Crystal; Case; Theory; Remark; Result
amorphous HfO2 with 6.7 F per nm²; "C atom (bonded to 3 H and N; one of 6 alike) of intact adsorbed HfCp(NMe2)3, coverage 0.84 per nm²"; HSE06 ΔSCF on r2SCAN+rVV10 geometries; "not checked against measurements; one small patch, and a learned potential made the glass; the surface is metastable, as it has a lower form"; C 1s core-level shift relative to C bonded to 3 H and one N in gas-phase CpHf(NMe2)3 0.41 eV
low-cristobalite SiO2 (101) facet terminated by single silanols at 4.9/nm²; "C atom (in CHFeO2; bonded to H and 2 O) of the adsorbed product of the step O-Fe(C5H5)* + HCOOH → O-Fe(O2CH)* + CpH (earlier: FeCp2 binds at O-H and loses Cp as CpH), coverage 0.61 per nm²"; PBEsol ΔSCF on r2SCAN+rVV10 geometries; "not checked against measurements; the product may have lower forms; less sure, as electrons probably drifted into a level that the hole pulls down"; C 1s core-level shift relative to C bonded to H and 2 O in gas-phase HCOOH -1.72 eV